Computed values

[r2SCAN+rVV10] the 180° domain wall on (21-30) in wurtzite Al0.954B0.046N, an IDB* with a kink every 2½ cells, whose step moves those kinks, one random arrangement of 216 sites (remark: not checked against measurements): wall energy = 260 mJ/m²